{"formula": "ordered In0.5Ga1.5S3", "sg": "R3, No. 146", "xc": "PBE", "unit cell dimension a [Å]": 6.325, "lattice parameter c [Å]": 17.08}
{"formula": "Fe2Co3Pt3", "sg": "P-4m2, No. 115", "case": "point defect Cu_Fe (next to 8 Co and 4 Pt), 25% Cu doping", "xc": "PBEsol", "unit cell dimension a [Å]": 3.708, "lattice parameter c [Å]": 7.322, "average bond length at the dopant site (12 nearest neighbors) [Å]": 2.578, "relative variation of the volume per atom [%]": 0.115}
{"formula": "ordered Ge0.4Si0.6", "sg": "C2/m, No. 12", "xc": "PBE", "unit cell dimension a [Å]": 13.09, "unit cell dimension b [Å]": 3.947, "lattice parameter c [Å]": 9.668, "β (conventional cell) [deg]": 119.5}
{"formula": "W4Se5Te3", "sg": "Pm", "case": "Fe substituting for W (site 2 of 4), 1 in 8", "xc": "rVV10", "unit cell dimension a [Å]": 5.969, "unit cell dimension b [Å]": 3.445, "lattice parameter c [Å]": 13.64, "average bond length at the dopant site (6 nearest neighbors) [Å]": 2.575, "relative variation of the volume per atom [%]": -0.158}
{"formula": "YScInN3", "sg": "Imm2, No. 44", "case": "point defect Ti_In, 1/9 substitution", "xc": "r2SCAN", "unit cell dimension a [Å]": 3.306, "unit cell dimension b [Å]": 4.713, "lattice parameter c [Å]": 9.856, "average bond length at the dopant site (6 nearest neighbors) [Å]": 2.233, "relative variation of the volume per atom [%]": -0.921}
{"formula": "HfSi", "sg": "P63/mmc", "xc": "PBE", "unit cell dimension a [Å]": 3.737, "lattice parameter c [Å]": 6.649, "calculated density [g cm⁻³]": 8.532, "average nearest-neighbour interatomic distance [Å]": 2.724, "shortest interatomic distance [Å]": 2.724, "experimental value": "HfSi (FeB type, Pnma): density 10.27 g/cm³"}
{"formula": "CaMg2S3O12", "sg": "P6_3/m, No. 176", "xc": "r2SCAN", "unit cell dimension a [Å]": 8.301, "lattice parameter c [Å]": 7.368, "calculated density [g cm⁻³]": 2.846, "average nearest-neighbour interatomic distance [Å]": 1.581, "mean separation ⟨d⟩ between calcium and its 6 closest neighbors [Å]": 2.402}
{"formula": "MgNi2Ga", "sg": "Fm-3m", "case": "Mn substituting for Mg, 1 in 8", "xc": "r2SCAN", "unit cell dimension a [Å]": 5.840, "average bond length at the dopant site (8 nearest neighbors) [Å]": 2.482, "relative variation of the volume per atom [%]": -0.427}
{"formula": "Al3N2P", "sg": "Imm2, No. 44", "xc": "PBE", "unit cell dimension a [Å]": 3.340, "unit cell dimension b [Å]": 10.14, "lattice parameter c [Å]": 4.719, "calculated density [g cm⁻³]": 2.906, "average nearest-neighbour interatomic distance [Å]": 1.985, "mean separation ⟨d⟩ between phosphorus and its 4 closest neighbors [Å]": 2.316}
{"formula": "InGa2Sb3", "sg": "I-4m2", "xc": "PBEsol", "unit cell dimension a [Å]": 4.421, "lattice parameter c [Å]": 18.75}
{"formula": "Hf2ZrTaSe8", "sg": "P2/m, No. 10", "xc": "PBE+D3(BJ)", "unit cell dimension a [Å]": 6.319, "unit cell dimension b [Å]": 3.640, "lattice parameter c [Å]": 12.13}
{"formula": "ordered Cd0.5Hg0.5Te", "sg": "Cm, No. 8", "case": "point defect Ag_Cd (site 3 of 3), 1/9 substitution", "xc": "PBEsol", "unit cell dimension a [Å]": 15.21, "unit cell dimension b [Å]": 4.590, "lattice parameter c [Å]": 12.92, "average bond length at the dopant site (4 nearest neighbors) [Å]": 2.729, "relative variation of the volume per atom [%]": -1.125}